With RPBE//r2SCAN+rVV10, we obtain for the ligand transfer F* + SiCl4 → Cl* + SiFCl3, which hands Cl to a top Al atom (originally bonded to 2 O and 2 F; already with 1 Cl in place of as many F) on fluorinated α-Al2O3(0001), with 10.2 F per nm² (1.37 nm² cell) (remark: not checked against measurements; other bonds change too; the product has a lower form; the starting surface has a lower form) an energy of reaction between the separated reactants and the separated products of 2.40 eV and a product desorption energy of 0.91 eV.
With r2SCAN+rVV10//rev-vdW-DF2, we obtain for the reaction Cu(Cp)* + H* → Cu* + CpH* on Al/Cu-terminated θ-CuAl2(101) (remark: this method puts whole depositions too far uphill) a surface reaction energy ΔE, each adsorbate in its own cell of 0.62 eV.